DFT results

- YInSc5N7 (Cm): DFT-PBE electron effective mass 0.32 mₑ
- Cd1 Mg1 O4 Pb2 (I4mm): DFT-PBE electron effective mass 0.31 mₑ
- Al1 As2 In4 P3 (R3m): DFT-PBEsol electron effective mass 0.04 mₑ
- Cs2Sn2Cl3Br3 (Amm2): PW91 electron effective mass 0.17 mₑ